{"formula": "β-silicon nitride", "sg": "P63/m, No. 176", "case": "Hf_{Si}–Si_{N}, in its lowest form at each charge", "xc": "HSE", "remark": "the supercell may bias an open shell's anisotropy; not checked against measurements", "algebraically smallest eigenvalue of Pij, the elastic dipole tensor, in the 0 charge state (positive if the crystal expands) [eV]": 14.9, "median of the three elastic dipole tensor eigenvalues for the defect with charge 0 (positive when the crystal tends to expand) [eV]": 18.0, "largest eigenvalue of the defect force-dipole tensor at charge 0 (positive when the defect expands the lattice) [eV]": 34.9}
{"formula": "low quartz (silica)", "case": "B_{Si}–S_{O}, in its lowest form at each charge", "xc": "HSE", "remark": "the supercell may bias an open shell's anisotropy; not checked against measurements", "algebraically smallest eigenvalue of Pij, the elastic dipole tensor, in the 0 charge state (positive if the crystal expands) [eV]": -3.8, "median of the three elastic dipole tensor eigenvalues for the defect with charge 0 (positive when the crystal tends to expand) [eV]": -1.0, "largest eigenvalue of the defect force-dipole tensor at charge 0 (positive when the defect expands the lattice) [eV]": 12.6}